First-principles data

IrCo in R3m, Fe substituting for Co (site 4 of 4), 25% Fe
functional: rev-vdW-DF2
remark: not the ground state
DOS within ~0.4 eV of E<sub>F</sub>: 1.292 states/eV per atom
degree of spin polarisation around E<sub>F</sub>: -13.47 %
net magnetic moment of the simulation cell (spin only): 6.589 Bohr magnetons
largest single-site spin moment (m<sub>max</sub>): 1.939 Bohr magnetons